Simulation summary

Crystal & System & Functional & Remark & Result \\
\hline
non-crystalline SiO$_{2}$ with 4.1 surface OH groups per square nanometer & reaction O-H* + AlH3(NMe3) → O-AlH2(NMe3)* + H2 (AlH3(NMe3) = trihydrido(trimethylamine)aluminium) at a full inhibitor layer of (dimethylamino)trimethylsilane (bound by SiMe3(NMe2) + H* → SiC3H9* + C2H7N; 2.8 per nm²), less one molecule per cell,, 1.45 nm² cell, gas at 10 Pa & transition-state theory on r2SCAN+rVV10 & not checked against measurements; one patch of a glass that a learned potential made; the slab has a lower form; with estimated vibrations & log10 of the pre-exponential factor for the reaction from the adsorbed state in s⁻¹ at 250 °C 11.3; log10(k/s⁻¹) from the adsorbed state at 250 °C 4.8 \\
a-HfO$_{2}$ with 6.7 F/nm² & reaction [C4H9S]* + Ru(tmm)(CO)3 → [C4H9S]Ru(tmm)(CO)2* + CO (Ru(tmm)(CO)3 = tricarbonyl(trimethylenemethane)ruthenium) at a full inhibitor layer of butanethiol (bound by BuSH + F* → C4H9S* + HF; 4.2 per nm²), less one molecule per cell,, 1.19 nm² cell, gas at 10 Pa & transition-state theory on r2SCAN+rVV10 & not checked against measurements; an unconfirmed saddle; one patch of a glass that a learned potential made; the slab has a lower form; with estimated vibrations & log10 of the pre-exponential factor for the reaction from the adsorbed state in s⁻¹ at 250 °C 12.7; log10(k/s⁻¹) from the adsorbed state at 250 °C -6.5 \\
bare W(110) & reaction CHO2* + H2O → HCOOH + OH* at a full inhibitor layer of HCOOH (bound by HCOOH → CHO2* + ½ H2; 7.4 per nm²), 1.48 nm² cell & r2SCAN+rVV10 & this method missed its lab check on layers' densities and losses & surface reaction barrier starting from the adsorbed state 0.70 eV; E$_{TS}$ − E(separated reactants) 0.06 eV; reaction energy from the separated reactants to the adsorbed products -0.04 eV; reaction energy between isolated reactants and isolated products 1.33 eV; reaction energy from the separated reactants to the separated products, with the surface annealed 1.05 eV; ΔE$_{des}$ (gaseous product) 1.36 eV \\
bare Cu(111) & reaction HfCl4 → HfCl3* + Cl* at a full inhibitor layer of FC6H4NH2 (bound by FC6H4NH2 → C6H5NF* + ½ H2; 5.4 per nm²), less one molecule per cell,, 1.48 nm² cell, gas at 10 Pa & transition-state theory on r2SCAN+rVV10 & not checked against measurements; the inhibitors move aside, over an unknown barrier; the top may be a constrained point on the way into the layer; with estimated vibrations & log10 of the pre-exponential factor for the reaction from the adsorbed state in s⁻¹ at 250 °C 13.1; log10(k/s⁻¹) from the adsorbed state at 250 °C 4.7 \\
Ru(0001)-(1×1)-H with H in fcc sites & reaction Ru(tmm)(CO)3 → C7H5O3Ru* + H* (by C-H scission; Ru(tmm)(CO)3 = tricarbonyl(trimethylenemethane)ruthenium), 1.01 nm² cell & r2SCAN+rVV10 & not checked against measurements & reaction energy from the separated reactants to the adsorbed products 1.18 eV \\
clean (100) surface of TiN & reaction SiMe2(C2H4CF3)(NMe2) → C7H15F3NSi* + H* (by C-H scission, on the surface's metal atoms; SiMe2(C2H4CF3)(NMe2) = (dimethylamino)dimethyl(3,3,3-trifluoropropyl)silane), 1.16 nm² cell & r2SCAN+rVV10 & this method missed its lab check on barriers & surface reaction barrier starting from the adsorbed state 1.51 eV; E$_{TS}$ − E(separated reactants) 0.10 eV \\
bare Mo(110) & reaction MoO2Cl2 → MoO2Cl2* (between the inhibitors) at a full inhibitor layer of 1-octanethiol (bound by OctSH → C8H17S* + ½ H2; 5.9 per nm²), less one molecule per cell,, 1.54 nm² cell & r2SCAN+rVV10 & not checked against measurements; the reference layer relaxed to a lower form; the top may be a constrained point on the way into the layer & E$_{TS}$ − E(separated reactants) -0.44 eV; surface reaction barrier starting from the adsorbed state 0.37 eV \\
bare TaN(100), cubic phase, distorted & acetic acid adsorbed, 1.54 nm² cell & optB88-vdW//r2SCAN+rVV10 & not checked against measurements; a structure isn't fully relaxed; its electronic state is in doubt; the ideal slab's distortion is peculiar to this cell & molecular ΔE$_{ads}$ (negative for binding) -1.62 eV \\
amorphous Si$_{3}$N$_{4}$ surface with 4.3 NH$_{2}$ nm⁻² and 4.3 NH nm⁻² & reaction N-H* + Rh(acac)3 → N-Rh(acac)2* + Hacac (Rh(acac)3 = tris(acetylacetonato)rhodium), 2.33 nm² cell, gas at 10 Pa & transition-state theory on ωB97M-V//r2SCAN+rVV10 & r2SCAN+rVV10 missed its lab check on sticking probabilities; a lower path may exist; its edge-sharing tetrahedra may be unusually reactive; one patch of a glass that a learned potential made; the slab has a lower form & activation energy for reaction out of the adsorbed state from the Arrhenius equation at 250 °C 1.62 eV; log10(k/s⁻¹) from the adsorbed state at 250 °C -3.3; log10 of the backward rate constant (s⁻¹) at 250 °C 6.3; log10 of the reaction probability at 250 °C -12.4 \\
amorphous MoO3 with 4.1 OH per nm² (a model of molybdenum's native oxide) & bis(ethylcyclopentadienyl)ruthenium adsorbed on a full inhibitor layer of aniline (bound by aniline + OH* → C6H6N* + H2O; 2.7 per nm²), 1.46 nm² cell & transition-state theory on optB88-vdW//r2SCAN+rVV10 & not checked against measurements; one patch of a glass that a learned potential made; with estimated vibrations & Arrhenius E$_{a}$ for molecular desorption at 250 °C 1.16 eV; log10[k$_{des}$,mol (s⁻¹)] at 150 °C 4.4; log10[k$_{des}$,mol (s⁻¹)] at 250 °C 7.0; log10[k$_{des}$,mol (s⁻¹)] at 350 °C 8.8 \\
Ru(0001) surface covered by disordered RuO$_{2}$ with 3.8 OH/nm² (Ru native-oxide model) & reaction [C4H10O3P]H* + Ru(EtCp)2 → [C4H10O3P]Ru(EtCp)* + EtCpH (Ru(EtCp)2 = bis(ethylcyclopentadienyl)ruthenium) at a full inhibitor layer of butylphosphonic acid (bound by BuPO3H2 + OH* → PC4H10O3* + H2O; 3.8 per nm²), 1.57 nm² cell, gas at 10 Pa & transition-state theory on optB88-vdW//r2SCAN+rVV10 & not checked against measurements; a spectator ligand has slipped on or left its metal; from a constrained structure, not a true saddle; its electronic state is in doubt; one patch of a glass that a learned potential made; with estimated vibrations & activation energy for reaction out of the adsorbed state from the Arrhenius equation at 250 °C 2.69 eV; log10(k/s⁻¹) from the adsorbed state at 250 °C -12.3; log10 of the backward rate constant (s⁻¹) at 250 °C 9.8; log10 of the reaction probability at 250 °C -20.8 \\
wurtzite CoO(0001) with 5.7 bridging OH per nm² (a model of native cobalt oxide) & reaction HfCl4 → HfCl3* + Cl* at a full inhibitor layer of 3-hexyne (bound by hexyne + H* → C6H11*; 2.8 per nm²), 1.40 nm² cell & r2SCAN+rVV10 & not checked against measurements; in the adsorbed product the ligand only bridges to the surface & reaction energy from the separated reactants to the adsorbed products -0.64 eV \\
non-crystalline Al$_{2}$O$_{3}$ with 7.2 surface OH groups per square nanometer & reaction SiPh(OMe)3 → SiPh(OMe)2* + OMe* (with one of the surface's OH pulled off it and onto the Si, so that the unit has no bond to the surface; SiPh(OMe)3 = trimethoxy(phenyl)silane), 2.22 nm² cell, gas at 10 Pa & transition-state theory on optB88-vdW//r2SCAN+rVV10 & r2SCAN+rVV10 missed its lab check on sticking probabilities; a higher saddle may lie on the way; a product has no bond to the surface, and might desorb; one patch of a glass that a learned potential made; the product can fall back, so it assumes a further step that takes 1 s; the slab has a lower form; with estimated vibrations & common logarithm of the net per-site reaction rate in s⁻¹ at 150 °C, competition from other reactions ignored -5.6; common logarithm of the net per-site reaction rate in s⁻¹ at 250 °C, competition from other reactions ignored -5.0; common logarithm of the net per-site reaction rate in s⁻¹ at 350 °C, competition from other reactions ignored -6.8; common logarithm of the net per-site reaction rate in s⁻¹ at 450 °C, competition from other reactions ignored -8.2 \\
(0001)-oriented 4H-SiC whose topmost Si atoms each carry one chemisorbed H & reaction Si-H* + Ru(PhEt)(Et-chd) → Si-Ru(PhEt)(Et-chd·H)* (Ru(PhEt)(Et-chd) = (1-ethyl-1,4-cyclohexadiene)(ethylbenzene)ruthenium), 0.98 nm² cell & rev-vdW-DF2//r2SCAN+rVV10 & r2SCAN+rVV10 missed its lab check on barriers; a lower path may exist; crowded by its periodic images; its electronic state is in doubt; on the hexagonally stacked one of this polytype's two terraces; the path was followed in a higher electronic state; the saddle may be that of another motion & surface reaction barrier starting from the adsorbed state 3.06 eV \\
Si(100)-(2×1):H with one H per dimer atom & reaction Si-H* + Mo(NtBu)2(NMe2)2 → Si-NMe2* + MoH(NtBu)2(NMe2) (Mo(NtBu)2(NMe2)2 = bis(tert-butylimido)bis(dimethylamido)molybdenum), 2.36 nm² cell, gas at 10 Pa & transition-state theory on HSE06-D3(BJ)//r2SCAN+rVV10 & r2SCAN+rVV10 missed its lab check on sticking probabilities; a lower path may exist; with estimated vibrations & common logarithm of the net per-site reaction rate in s⁻¹ at 150 °C, competition from other reactions ignored -3.9; common logarithm of the net per-site reaction rate in s⁻¹ at 250 °C, competition from other reactions ignored -3.6; common logarithm of the net per-site reaction rate in s⁻¹ at 350 °C, competition from other reactions ignored -3.4; common logarithm of the net per-site reaction rate in s⁻¹ at 450 °C, competition from other reactions ignored -3.2 \\
bare Si-Co-Si-terminated CoSi$_{2}$(111) surface & reaction HfCl4 → HfCl3* + Cl* at a full inhibitor layer of (dimethylamino)trimethylsilane (bound by SiMe3(NMe2) → SiC5H14N* + H*; 2.7 per nm²), 1.10 nm² cell & rev-vdW-DF2//r2SCAN+rVV10 & not checked against measurements; a surface atom is drawn up, over an unknown barrier & reaction energy from the separated reactants to the adsorbed products 0.39 eV \\